r²SCAN-D4//ωB97X-D3(BJ) run on gas-phase negative ion formation via e⁻ + SiCl3(SH) → SiCl2(SH) + Cl⁻ (remark: not checked against measurements) finished: thermodynamic threshold energy at 0 K = 0.92 eV
r²SCAN+rVV10 run on MoO2Cl2 adsorption on NH2- and H-covered Si(100)-2×1, one NH2 and one H per dimer, all NH2 on the same side of the row, coverage 0.85 per nm², reacted: split into MoOCl2 (on N) and O (on Si), 1 Mo-O bond opened (remark: not checked against measurements; other products may be lower) finished: reactive adsorption energy E_ads vs. gas-phase adsorbate (more negative = stronger binding) = -2.43 eV
CCSD(T)//ωB97X-D3(BJ) run on gas-phase DEA reaction e⁻ + MoH → Mo⁻ + H (remark: not checked against measurements) finished: thermodynamic threshold energy at 0 K = 1.62 eV
rev-vdW-DF2//r²SCAN+rVV10 run on a-Si3N4 with 4.3 NH2/nm² and 4.3 NH/nm², reaction [C2F3O2]* + Hf(NMe2)4 → NMe2* + [C2F3O2]Hf(NMe2)3 (Hf(NMe2)4 = tetrakis(dimethylamido)hafnium) at a full inhibitor layer of CF3COOH (bound by CF3COOH + NH2* → C2O2F3* + NH3; 3.4 per nm²), lateral cell area: 1.16 nm² (remark: not checked against measurements; its edge-sharing tetrahedra may be unusually reactive; one patch of a glass that a learned potential made; the slab has a lower form) finished: energy of the adsorbed products relative to the separated reactants = -1.35 eV, reaction energy between isolated reactants and isolated products = -0.97 eV